Computed values

Within PET-MAD-S 1.6 (machine-learned potential), magnesium copper selenide (MgCu2Se2) [P-4m2] is found to have a formation enthalpy of -0.59 eV per atom.
hafnium tungsten oxide (Hf3WO8) [Pmmm] was studied in r²SCAN (remark: doubtful: it includes the strain energy of another functional's geometry), where its formation enthalpy equals -3.24 eV per atom.
Within PBE, 6H-SiC [P63mc] (remark: doubtful: it includes the strain energy of another functional's geometry) is found to have a formation enthalpy of -0.25 eV per atom. As measured, it has a formation enthalpy of -65.2 kJ/mol, or -0.338 eV/atom (6H, 298 K).
Within PBEsol, Zr4Nb2C3N3 [P-3m1] (P-3m1 order with 33% unlike pairs) is found to have a formation enthalpy of -1.32 eV per atom.
Within PBEsol, Hf4CN3 [C2/m] (initial space group C2/m, form 2) is found to have a formation enthalpy of -1.77 eV per atom.
Within PBEsol, W4NS [I-4m2] is found to have a formation enthalpy of 0.35 eV per atom.
Within PBE, iridium indium arsenide (IrInAs) [F-43m] is found to have a formation enthalpy of -0.06 eV per atom.
Within PBEsol, Ca2Mn2O5 [Pbam] (remark: not the ground state) is found to have a formation enthalpy of -2.31 eV per atom.
Ni4Sc5Si2P4 [Immm] was studied in PBE, where its formation enthalpy equals -0.98 eV per atom.
Within LDA, calcium tantalum oxide (Ca2TaO4) [Cmce] is found to have a formation enthalpy of -3.40 eV per atom.
manganese cobalt germanide (MnCoGe) [P63/mmc] was studied in LDA, where its formation enthalpy equals -0.18 eV per atom.
Within r²SCAN, CsCu4Se3 [P4/mmm] (remark: doubtful: it includes the strain energy of another functional's geometry) is found to have a formation enthalpy of -0.44 eV per atom.
Mo2Ir intermetallic [Fm-3m] was studied in r²SCAN (remark: doubtful: it includes the strain energy of another functional's geometry), where its formation enthalpy equals 0.54 eV per atom.
Within PBE, NaSrGa6 intermetallic [P4/mmm] is found to have a formation enthalpy of -0.11 eV per atom.
Within LDA, mercury zinc oxide (HgZnO2) [R3m] (remark: doubtful: it includes the strain energy of another functional's geometry) is found to have a formation enthalpy of -0.97 eV per atom.
Within PBEsol, AsTe [P63/mmc] (input structure: wurtzite (B4)) is found to have a formation enthalpy of 0.29 eV per atom.